DFT results

According to r2SCAN+rVV10, a free-standing (110) film of 8 cation layers cut from polar orthorhombic (Pca21) ZrO2 (polar axis c, with 1 × (O replaced by 2 F) on each face per 37 Å² cell) (remark: the same calculation in HSE06 missed its lab check; the k-mesh can miss a band edge) has an ionization energy from the bulk VBM averaged over both surfaces of 8.22 eV.

At the HSE06 on r2SCAN+rVV10 geometries level, a free-standing (010) slab of monoclinic (P21/c) HfO₂ with 2 cation layers (unpassivated) (remark: this method missed its lab check; it may have no barrier to the lower form; only metastable; the k-mesh can miss a band edge) shows an ionization energy from the bulk VBM averaged over both surfaces of 8.14 eV.